a fit to the RPA's screening (on r2SCAN's bands) predicts that MgCd2Te3 (Imm2) has an inverse range of the screening of 1.11 Å⁻¹.

r2SCAN+rVV10, for the best-conducting or the mean polarisation predicts that Bi$_{2}$In$_{2}$Te$_{5}$ (P-3m1) (remark: above a zero of ε1 at 0.31 eV that is too damped to count) has an energy of the lowest plasmon for the best-conducting or the mean polarisation of 15.31 eV.

AMSET without the carriers' screening of phonons (r2SCAN's bands fitted to HSE06's, with spin-orbit coupling) gives Cu2InBS4 (I-4) a mobility of electrons at 600 K by AMSET of 99 cm²/(V s), a peak power factor with electrons at 600 K by AMSET of 5.6 μW/(cm K²), a Seebeck coefficient with 10¹⁹ electrons per cm³ at 600 K by AMSET of -213 μV/K, a peak figure of merit with electrons at 600 K for an assumed lattice of 0.28, a mobility of electrons at 600 K by AMSET along the second-best axis of 102 cm²/(V s) and a rate at which polar phonons scatter electrons in the pure crystal at 600 K of 57.0 per ps.

anisotropic Eliashberg theory in r2SCAN predicts that Pt$_{7}$InGe$_{2}$ (I4/mmm) has a superconducting temperature by anisotropic Eliashberg theory in r2SCAN of 0.0 K.

Boltzmann equation in r2SCAN gives CaBiO$_{3}$ (R3) a share of the lattice thermal conductivity that is tunnelling between modes at 300 K by the Boltzmann equation in r2SCAN of 11.74 %, a ratio of the best direction's lattice thermal conductivity to the worst's at 300 K by the Boltzmann equation in r2SCAN of 1.15, a lattice thermal conductivity in its worst direction at 300 K by the Boltzmann equation in r2SCAN of 3.30 W/(m K), a mean width of the phonons, as a share of their frequency, at 300 K by the Boltzmann equation in r2SCAN of 3.54 % and a mean lattice thermal conductivity at 300 K by the Boltzmann equation in r2SCAN of 3.64 W/(m K).

DFT (r2SCAN) gives cubic cadmium(II) fluoride a density of 6.39 g/cm³, an energy above competing phases of -860 meV/atom and a cohesive energy of 3.44 eV/atom. In experiments on it, the density is 6.33 g/cm³ (298 K) and the cohesive energy is 229.8 kcal/mol.

DFT (r2SCAN) predicts that the (100) surface of Li2CaSiO4 (I-42m) has a surface energy of 1.18 J/m².

hybrid DFT (HSE06) gives ZnBeSe$_{2}$ (I-42d) a calculated band gap of 3.58 eV.